Computed values

compound	space group	system	theory	remark	result
Ba2CdO3	I4/mmm, #139	using the Sr2CdO3 cell parameters	vdW-DF-C09	doubtful	hole mass (harmonic mean over directions) 1.494 m_e
Ga4AlAs3Sb2	Imm2, #44	P = 1 GPa	HLE16	-	hole mass (harmonic mean over directions) 0.104 m_e
AlInPSb	Pm	-	r²SCAN+rVV10	-	hole mass (harmonic mean over directions) 0.190 m_e
AsS	C2/c	at 3 GPa	TASK	-	hole mass (harmonic mean over directions) 0.610 m_e
C2H14F4O5TeZr	P-1, #2	-	HSE06+D3(BJ)	doubtful	hole mass (harmonic mean over directions) 8.398 m_e
MgAc2O4	I4/mmm, #139	-	r2SCAN	-	hole mass (harmonic mean over directions) 1.479 m_e
Dy2Si2O7 (dysprosium pyrosilicate)	C2/m, #12	-	HSE12	-	hole mass (harmonic mean over directions) 1.527 m_e; largest spin moment on one atom 4.939 μB
CaIn2GeCl6	R3, #146	-	HSE06	doubtful	hole mass (harmonic mean over directions) 2.583 m_e
SbOBr (antimonyl bromide)	P4/nmm, #129	+4.5% (001) biaxial strain	OFR2	-	hole mass (harmonic mean over directions) 0.898 m_e
BaYAlO4	Imma, #74	using the BaScAlO4 cell parameters	r2SCAN	-	hole mass (harmonic mean over directions) 1.182 m_e
K2SnAs2	Ibam	+1.6% uniaxial strain along [010]	PBEsol	-	hole mass (harmonic mean over directions) 1.285 m_e; energy relative to the unstrained cell 0.574 meV/atom; uniaxial stress, positive in tension 0.349 GPa
R-diniobium pentoxide	-	under biaxial strain of +2% in the (010) plane, other dimensions fixed	r2SCAN	-	hole mass (harmonic mean over directions) 1.996 m_e; energy relative to the unstrained cell 10.67 meV/atom; mean in-plane stress, positive in tension 6.109 GPa
C2H6Cd	P21/c	-	r²SCAN+D3(BJ)	-	hole mass (harmonic mean over directions) 1.422 m_e
SrTa2O6 (strontium metatantalate)	C2/m, #12	+1.5% (100) biaxial strain	BEEF-vdW	doubtful	hole mass (harmonic mean over directions) 1.459 m_e
C6H4F8N2O6	P-1, #2	-	vdW-DF3-opt2	doubtful	hole mass (harmonic mean over directions) 6.242 m_e
C2INO	P-1	-	rev-vdW-DF2	-	hole mass (harmonic mean over directions) 1.800 m_e